1. HCHO* dissociation to HCO* + H* on CH/Ir(111) with 3.9 CH species/nm², supercell area of 1.03 nm²: harmonic transition-state theory on rev-vdW-DF2 (remark: this method missed its lab check on clean surfaces' barriers; any barrier to entering the layer is left out; the saddle is mainly another motion than the bond's breaking) log₁₀ of the reaction probability per gas-surface collision at 300 °C, without blocking by the layer 0.0
2. MoF6(ads) → MoF5(ads) + F(ads) on tetragonal MoSi2(112) (Si termination, F precoverage 9.7 nm⁻²), supercell area of 1.24 nm²: harmonic transition-state theory on r2SCAN+rVV10//rev-vdW-DF2 (remark: the same calculation in rev-vdW-DF2 missed its lab check on clean surfaces' barriers; the barrier may be too high, as the path starts above the reactants' lowest state; the surface itself rearranges; the layer rearranges into a higher form than its reference, and a lower one may exist; may include a further rebuilding of the surface; any barrier to entering the layer is left out) log₁₀ of the reaction probability per gas-surface collision at 300 °C, without blocking by the layer 0.0
3. reaction Rh(acac)(cod)* → Rh(cod)* + acac* on Rh(111) precovered with 5.7 NH per nm², 1.57 nm² cell, acac: acetylacetonate, cod: 1,5-cyclooctadiene: harmonic transition-state theory on RPBE//rev-vdW-DF2 (remark: may be too fast, as any rise to the separated fragments isn't counted) log₁₀ of the reaction probability per gas-surface collision at 300 °C, without blocking by the layer -35.4
4. *MoOCl4 → *MoCl4 + *O on Mo(321) predosed with oxygen to 10.8 atoms nm⁻², supercell area of 1.11 nm²: harmonic transition-state theory on rev-vdW-DF2 (remark: this method missed its lab check on clean surfaces' barriers; the layer rearranges into a higher form than its reference, and a lower one may exist; the barrier may be far too high, as the top wasn't joined to the reactant; no saddle, as the path falls straight to the products; may be too fast, as any rise to the separated fragments isn't counted) log₁₀ of the reaction probability per gas-surface collision at 300 °C, without blocking by the layer 0.0
5. reaction Ru(C6H6)(tmm)* → Ru(CH2C(CH)CH2)(C6H6)* + H* on Ru(0001) precovered with 12.6 O per nm², 1.59 nm² cell, tmm: trimethylenemethane: harmonic transition-state theory on rev-vdW-DF2 (remark: this method missed its lab check on clean surfaces' barriers; the barrier may be too low, as DFT didn't follow the whole path; any barrier to entering the layer is left out) log₁₀ of the reaction probability per gas-surface collision at 300 °C, without blocking by the layer -4.9
6. reaction AlH3(N(CH3)3)* → AlH2(N(CH3)3)* + H* on Al-terminated θ-CuAl2(001) precovered with 8.2 Cl per nm², supercell area of 1.46 nm²: harmonic transition-state theory on rev-vdW-DF2 (remark: this method missed its lab check on clean surfaces' barriers; the saddle has no imaginary mode on a rigid slab; the surface itself rearranges; the layer rearranges into a higher form than its reference, and a lower one may exist; any barrier to entering the layer is left out; may be too fast, as any rise to the separated fragments isn't counted) log₁₀ of the reaction probability per gas-surface collision at 300 °C, without blocking by the layer 0.0
7. AlH2Cl* dissociation to AlHCl* + H* on the IrAl(110) surface exposing both Al and Ir: harmonic transition-state theory on RPBE//rev-vdW-DF2 log10 of the reactive sticking coefficient at 300 °C 0.0
8. reaction Ni(CH2CHCH2)(Cp)* → Ni(CH2CHCH2)* + (Cp)* on Al/Ni-terminated NiAl(110) precovered with 2.1 CH2CHCH2 per nm², supercell area of 0.94 nm²: harmonic transition-state theory on RPBE//rev-vdW-DF2 (remark: a lower path may have been missed; DFT didn't follow the whole path; may be too fast, as any rise to the separated fragments isn't counted) log₁₀ of the reaction probability per gas-surface collision at 300 °C, without blocking by the layer -20.2
9. the reaction SiI3CH3* → CH3* + SiI3* on Si-terminated TiSi(210) (axes b < c < a): harmonic transition-state theory on optB88-vdW//rev-vdW-DF2 (remark: the same calculation in rev-vdW-DF2 missed its lab check on barriers; only an estimate, as no saddle converged; further bonds break past the saddle) log10 of the reactive sticking coefficient at 300 °C 0.0